Simulation summary

According to r²SCAN, CdGa4Bi4Te [R3m, no. 160] (under biaxial strain of +1.5% in the (11-20) plane) has a cell volume per atom of 33 Å3/atom.
At the HSE12+SOC level, HfTi3N2 [Imma] shows a cell volume per atom of 13 Å3/atom.
According to HSE06, La2Lu2S4TeSe [C2, no. 5] has a calculated E_gap of 2.7 eV.
According to r²SCAN, In4BP5 [R3m, no. 160] (same cell size and shape as Ga4BP5) has a mean density of states in a window of roughly ±0.2 eV centred on E_F of 0.021 states/eV per atom.